We ran PET-OMAD-S (machine-learned potential) on Cu₃Ge (space group Pm-3m) and found that its G_VRH is 36.84 GPa, its Hill-averaged Young's modulus is 100.5 GPa, its second-order elastic constant C11 is 162.4 GPa, its second-order elastic constant C12 is 102.6 GPa, its second-order elastic constant C44 is 42.37 GPa and its VRH Poisson's ratio is 0.363.
We ran PET-OMAD-S (machine-learned potential) on Mg₂YSi₂ (space group P4/mmm) and found that its G_VRH is 46.07 GPa, its Hill-averaged Young's modulus is 113.7 GPa, its second-order elastic constant C11 is 132.2 GPa, its second-order elastic constant C12 is 41.00 GPa, its second-order elastic constant C13 is 32.58 GPa and its second-order elastic constant C33 is 165.6 GPa.
When MoNi2Al (space group P4/mmm) is calculated with PET-OMAD-S (machine-learned potential), the G_VRH is 88.97 GPa, the Hill-averaged Young's modulus is 233.0 GPa, the second-order elastic constant C11 is 306.2 GPa, the second-order elastic constant C12 is 144.1 GPa, the second-order elastic constant C13 is 170.1 GPa and the second-order elastic constant C33 is 256.7 GPa.
When Ti₄Pt₄In₂BiSb (space group I-4) is calculated with PET-MAD-S 1.6+D3(BJ) (machine-learned potential), the G_VRH is 50.09 GPa, the Hill-averaged Young's modulus is 133.5 GPa, the highest Γ-point phonon frequency of the simulation cell is 248.8 cm⁻¹, the energy of mixing ΔE_mix (reference states: Ti₂Pt₂InSb and Ti₂Pt₂InBi, both in space group I-42d) is 1.660 meV/atom, the VRH Poisson's ratio is 0.333 and the longitudinal sound speed in the polycrystalline material is 4.322 km/s.
We ran MACE-MPA-0 (machine-learned potential) on Ba2ZnAsSb (space group P21/m) and found that its G_VRH is 14.21 GPa, its Hill-averaged Young's modulus is 36.39 GPa, its VRH Poisson's ratio is 0.280, its longitudinal sound speed in the polycrystalline material is 3.062 km/s, its polycrystalline transverse sound velocity is 1.692 km/s and its θD from elastic constants is 170.1 K.
We ran PET-OMat-S (machine-learned potential) on Mg₂Cd₃HgSe₆ (space group P3m1) and found that its G_VRH is 15.25 GPa, its Hill-averaged Young's modulus is 41.04 GPa, its second-order elastic constant C11 is 69.23 GPa, its second-order elastic constant C12 is 34.34 GPa, its second-order elastic constant C13 is 29.62 GPa and its second-order elastic constant C33 is 72.20 GPa.
When CdHgZnTe₃ (space group Pmm2) is calculated with Stillinger-Weber (force field), the G_VRH is 17.84 GPa, the Hill-averaged Young's modulus is 47.32 GPa, the VRH Poisson's ratio is 0.327, the longitudinal sound speed in the polycrystalline material is 3.239 km/s, the polycrystalline transverse sound velocity is 1.643 km/s and the θD from elastic constants is 172.9 K.
We ran HSE06 on ZnTaVO6 (space group P1) and found that its G_VRH is 24.45 GPa, its Hill-averaged Young's modulus is 59.09 GPa, its highest Γ-point phonon frequency of the simulation cell is 1034 cm⁻¹, its VRH Poisson's ratio is 0.208, its longitudinal sound speed in the polycrystalline material is 3.640 km/s and its polycrystalline transverse sound velocity is 2.210 km/s.